First-principles data

Compound & Space group & System & Theory & Remark & Electron effective mass [electron masses] & observed \\
\hline
orthorhombic scandium lead niobium oxide ScPb$_2$NbO$_6$ & #25 & - & r2SCAN & doubtful & 1.02 & - \\
monoclinic AlCdS$_2$Cl & #10 & under 3 GPa & r2SCAN & - & 0.30 & - \\
K2HF & P4/mmm & +2% biaxial strain in the (110) plane & PBEsol & - & 0.73 & - \\
wurtzite GaP & - & under biaxial strain of -0.5% in the (0001) plane & PBE+D4 & doubtful & 0.32 & GaP (F-43m): electron mass 0.25 m_e (n-type, cyclotron mass, B along [100], pulsed-field cyclotron resonance) \\
monoclinic yttrium gallium aluminum nitride YGaAl$_2$N$_4$ & #12 & uniaxially strained by +0.5% along [100] & PBEsol & - & 0.44 & - \\
cubic TlO$_4$Cl & #216 & +3% (001) biaxial strain, out-of-plane dimension fixed & PBE & - & 0.83 & - \\
Bi3AlO6 & Cm & - & PBE & - & 0.81 & - \\
hexagonal indium scandium oxide InScO$_3$ & #194 & - & PBE & - & 0.31 & - \\
trigonal Sn$_3$S$_5$Se & #156 & -2.25% (0001) biaxial strain, out-of-plane dimension fixed & LDA & - & 0.29 & - \\
tetragonal yttrium scandium aluminum oxide YScAl$_2$O$_6$ & #121 & - & PBEsol & - & 1.04 & - \\
quartz-type GaPO$_4$ & - & -1.5% strain along the [11$\bar{2}$0] axis, no transverse cell relaxation & PBE & - & 0.52 & - \\
Hf$_2$Y$_2$O$_7$ pyrochlore & - & uniaxially strained by -1% along [110] & PBE & doubtful: the differences between the cells may be largely numerical noise or rounding & 0.64 & - \\
monoclinic ordered Hf$_{0.5}$Ti$_{0.5}$O$_2$ & #8 & - & PBE & doubtful & 9.14 & - \\
monoclinic ordered Li$_2$Si$_{0.5}$Ge$_{0.5}$O$_3$ & #8 & +2.4% strain along the [001] axis, no transverse cell relaxation & PBEsol & - & 0.56 & - \\
orthorhombic lanthanum lutetium tantalum oxide La$_2$LuTaO$_7$ & #65 & - & PBE & - & 0.58 & - \\
Cu3In2AlO6 & C2/m & - & PBEsol+D3 & - & 0.49 & - \\